First-principles data

MoSTe/Bi$_{2}$Te$_{2}$S bilayer by HSE06 with r²SCAN's spin-orbit shift (remark: unreliable, as it has next to no gap) -> calculated upper sheet's gap 1.49 eV
ZrSe3 on Bi2Te2S by HSE06 with r²SCAN's spin-orbit shift -> calculated upper sheet's gap 1.22 eV
YOBr on GeBi2Te4 by HSE06 with r²SCAN's spin-orbit shift -> calculated upper sheet's gap 5.89 eV
BiOCl/Bi$_{2}$Te$_{3}$ bilayer by HSE06 with r²SCAN's spin-orbit shift -> calculated upper sheet's gap 3.51 eV